First-principles data

| compound | space group | case | method | remark | substitution energy E_sub [eV] |
|---|---|---|---|---|---|
| FeCo2Ge2 | Pmma | Rh substituting for Co (11-fold site), 1 in 12 | MACE-MPA-0 (machine-learned potential) | - | -0.17 |
| Cu2ZnSnS4 | I-42m | Mo substituting for Zn, 1 in 5 | MACE-MPA-0 (machine-learned potential) | - | 1.89 |
| Ag2BaS2Se2Sn | No. 5 | I_Se center, substituted fraction x = 1/8 | PBEsol | - | 0.57 |
| Tl2InTiCl6 (thallium indium titanium chloride) | No. 148 | Pt_Ti center, substituted fraction x = 1/4 | MACE-MPA-0 (machine-learned potential) | - | 4.52 |
| Nb6WIr intermetallic | No. 38 | Sn_Nb center (site 1 of 4), substituted fraction x = 1/24 | HSE06 | - | 0.43 |
| V6WGe (vanadium tungsten germanide) | No. 200 | Mo_W center, substituted fraction x = 1/4 | r²SCAN+rVV10 | - | -0.02 |
| As2BaO8Zr | No. 12 | Sn_As center, substituted fraction x = 1/8 | r2SCAN | doubtful: two programs disagree under PBEsol | 2.55 |
| Zr6GaBi intermetallic | No. 200 | Hg_Ga center, substituted fraction x = 1/4 | GAM | doubtful: it includes the strain energy of another functional's geometry | 1.39 |